Task: estimate the DFT-PBEsol result for Mg4MnO5 (I4/mmm) (+2% biaxial strain in the (001) plane, other dimensions held).
Answer: density of states within about 0.2 eV of the Fermi energy 0.045 states/eV per atom, spin polarisation near the Fermi level 26.20 %, largest atomic spin magnetic moment 4.315 Bohr magnetons, E(ε) − E(0) 7.609 meV/atom and mean biaxial stress (tension positive) 6.388 GPa

Q: What does rev-vdW-DF2 give for AgLiTa2S6 (Cmmm) (at 3 GPa)?
A: The density of states within about 0.2 eV of the Fermi energy is 0.216 states/eV per atom.

Task: estimate the rSCAN result for NbO2 (I41/amd).
Answer: density of states within about 0.2 eV of the Fermi energy 0.232 states/eV per atom

Q: What does DFT-PBE give for a sheet of MgGeSe3 (on the lattice of CdGeSe3)?
A: The density of states within about 0.2 eV of the Fermi energy is 0.431 states/eV per atom.

Task: estimate the DFT (r2SCAN) result for Pd2CuIn (P-6m2) (at 4 GPa).
Answer: density of states within about 0.2 eV of the Fermi energy 0.472 states/eV per atom

Task: estimate the revPBE result for Ti2W3CN4 (P3m1) (-0.5% biaxial strain in the (0001) plane).
Answer: density of states within about 0.2 eV of the Fermi energy 0.390 states/eV per atom

Task: estimate the DFT (r2SCAN) result for TaNbW2C4 (P2/m) (+0.5% biaxial strain in the (100) plane).
Answer: density of states within about 0.2 eV of the Fermi energy 0.397 states/eV per atom, E(ε) − E(0) 0.973 meV/atom and mean biaxial stress (tension positive) 2.961 GPa

Task: estimate the DFT (r2SCAN) result for NiAs-type NiTe (P63/mmc).
Answer: density of states within about 0.2 eV of the Fermi energy 0.602 states/eV per atom and average band velocity magnitude at EF 4.868 10⁵ m/s

Task: estimate the rSCAN result for TiIrCo2 (P4/mmm) (-1% biaxial strain in the (110) plane).
Answer: density of states within about 0.2 eV of the Fermi energy 0.940 states/eV per atom and average band velocity magnitude at EF 3.299 10⁵ m/s

Task: estimate the DFT (r2SCAN) result for AuCuIn (P3m1).
Answer: density of states within about 0.2 eV of the Fermi energy 0.304 states/eV per atom and average band velocity magnitude at EF 10.45 10⁵ m/s

Task: estimate the DFT-PBE result for NbWS4 (P-6m2) (on the lattice of NbWSe4).
Answer: density of states within about 0.2 eV of the Fermi energy 0.510 states/eV per atom

Q: What does DFT-PBEsol give for RbTl2Bi (Fm-3m) (on the lattice of KTl2Bi)?
A: The density of states within about 0.2 eV of the Fermi energy is 0.221 states/eV per atom and the average band velocity magnitude at EF is 7.044 10⁵ m/s.

Task: estimate the DFT (r2SCAN) result for PdRuCo8 (P2/m).
Answer: density of states within about 0.2 eV of the Fermi energy 0.794 states/eV per atom, spin polarisation near the Fermi level -54.07 % and largest atomic spin magnetic moment 2.034 Bohr magnetons

Q: What does rev-vdW-DF2 give for beta-WB (-1.5% uniaxial strain along [001])?
A: The density of states within about 0.2 eV of the Fermi energy is 0.411 states/eV per atom and the average band velocity magnitude at EF is 6.646 10⁵ m/s.

Q: What does PBE+D3(BJ) give for ZnSiN2 (P-6m2)?
A: The density of states within about 0.2 eV of the Fermi energy is 0.272 states/eV per atom and the average band velocity magnitude at EF is 5.022 10⁵ m/s.

Task: estimate the revPBE result for SrCu2Sb2 (P-3m1).
Answer: density of states within about 0.2 eV of the Fermi energy 0.496 states/eV per atom

Task: estimate the DFT (r2SCAN) result for Mn3FePd3Ni (Imm2) (+1.5% uniaxial strain along [100]) (remark: not the ground state).
Answer: density of states within about 0.2 eV of the Fermi energy 0.493 states/eV per atom, spin polarisation near the Fermi level -45.96 % and largest atomic spin magnetic moment 3.959 Bohr magnetons

Q: What does DFT-PBEsol give for LaIn3 (Pm-3m)?
A: The density of states within about 0.2 eV of the Fermi energy is 0.525 states/eV per atom, the shear modulus (VRH average) is 33.59 GPa, the polycrystalline Young's modulus (Hill) is 84.93 GPa, the stiffness matrix element C11 is 99.78 GPa, the stiffness matrix element C12 is 40.10 GPa and the stiffness matrix element C44 is 36.36 GPa.

Q: What does DFT-PBE give for zinc-blende MnTe (at 3 GPa) (remark: doubtful)?
A: The density of states within about 0.2 eV of the Fermi energy is 0.471 states/eV per atom.

Q: What does DFT (r2SCAN) give for La2NiSiS6 (P4/mmm) (at 5 GPa)?
A: The density of states within about 0.2 eV of the Fermi energy is 0.231 states/eV per atom.

Task: estimate the DFT (r2SCAN) result for TaMoCSi (R3m) (+1.6% biaxial strain in the (0001) plane).
Answer: density of states within about 0.2 eV of the Fermi energy 0.763 states/eV per atom, average band velocity magnitude at EF 3.814 10⁵ m/s, E(ε) − E(0) 3.566 meV/atom and mean biaxial stress (tension positive) 2.678 GPa

Task: estimate the DFT-PBEsol result for Re3C (Cmcm) (at 6 GPa).
Answer: density of states within about 0.2 eV of the Fermi energy 0.292 states/eV per atom

Q: What does DFT-PBEsol give for ScTaH2 (Pmmm) (-1.5% biaxial strain in the (001) plane)?
A: The density of states within about 0.2 eV of the Fermi energy is 0.365 states/eV per atom, the average band velocity magnitude at EF is 3.545 10⁵ m/s, the E(ε) − E(0) is 3.720 meV/atom and the mean biaxial stress (tension positive) is -3.515 GPa.

Task: estimate the DFT-PBEsol result for Sn (Pm-3m) (at 1 GPa) (remark: doubtful).
Answer: density of states within about 0.2 eV of the Fermi energy 0.588 states/eV per atom and average band velocity magnitude at EF 13.23 10⁵ m/s